Simulation summary

When tetragonal AlLiS2 (space group P-4m2) is calculated with DFT-PBEsol, the elastic constant C33 is 68.35 GPa, the elastic constant C44 is 21.78 GPa, the Poisson's ratio (Hill average) is 0.319, the longitudinal speed of sound in a polycrystal is 6.152 km/s, the transverse speed of sound in a polycrystal is 3.175 km/s and the elastic Debye temperature is 394.6 K.